Crystal & Symmetry & Case & Functional & Remark & E$_{v}$(InP) − E$_{v}$ at the HSE06 level [eV] & HSE06 limiting barrier height for carriers from InP [eV] \\
\hline
Bi2 La2 Mg3 Ni1 O24 Sb2 Sr4 Ta2 & P-1 & (011) surface plane, against: InP & band alignment (HSE06, as a correction to r2SCAN) & from the mean of two faces 1.0 eV apart; about 1.5 eV more on a face of like energy & -0.18 & -0.18 \\
Ag1 K1 O4 Y2 & P-3m1 & (0001) surface plane, against: InP & band alignment (HSE06, as a correction to r2SCAN) & about 3.5 eV more on a face of like energy & -3.97 & -3.97 \\